zinc blende Ga₀.₇₅Sc₀.₂₅N doped with 4.17% Lu on the cation sites, stress-free, one quasi-random Ga34Sc12Lu2N48 cell
functional: r²SCAN+rVV10
effective coordination of Ga atoms: 4.0
average bond length of Ga: 1.962 Å
effective coordination of Sc atoms: 4.0
average bond length of Sc: 2.072 Å
effective coordination of Lu atoms: 4.0
average bond length of Lu: 2.146 Å

Li/Nb co-doped rocksalt GaN with 8.33% Li and 8.33% Nb on the cation sites, stress-free, one quasi-random Ga40Li4Nb4N48 cell
functional: r²SCAN+rVV10
effective coordination of Ga atoms: 5.8
average bond length of Ga: 2.101 Å
effective coordination of Nb atoms: 5.4
average bond length of Nb: 2.071 Å
effective coordination of Li atoms: 5.9
average bond length of Li: 2.216 Å